Simulation summary

Formula, Space group, System, Method, Remark, Density of states N(E) averaged over approximately EF ± 0.4 eV [states/eV per atom]
WNbS₂Se₂, "P3m1, No. 156", "Cr_W, 1 in 4", LDA, doubtful, 0.395